Simulation summary

Q: What does r²SCAN+rVV10 give for a single oxygen vacancy near the interface between (100)-oriented orthorhombic HfO₂ and the amorphous SiO₂ beneath it (1.8 Å into the orthorhombic HfO2 from interface 1, total charge 0, reaction: the O vacancy + H2 → 2 H on its cations) (remark: one path at one site in one model; an end point may not be fully relaxed; the path dips below its end; not checked against measurements)?
A: The final-state energy relative to the isolated neutral site and gas-phase H₂ is -1.23 eV.